[transition-state theory on optB88-vdW//r²SCAN+rVV10] pristine (100) surface of TiN, reaction AlHMe2 → C2H6Al* + H* (by C-H scission, on the surface's metal atoms; AlHMe2 = hydridodimethylaluminium) at a full inhibitor layer of aniline (bound by aniline → C6H6N* + ½ H2; 4.5 per nm²), less one molecule per cell,, 1.78 nm² cell, gas at 10 Pa (remark: not checked against measurements; assumes that the H is carried off; with estimated vibrations): log10 of the net rate per site in s⁻¹ at 150 °C, for this reaction in the absence of competing ones = -14.3, log10 of the net rate per site in s⁻¹ at 250 °C, for this reaction in the absence of competing ones = -9.0, log10 of the net rate per site in s⁻¹ at 350 °C, for this reaction in the absence of competing ones = -6.1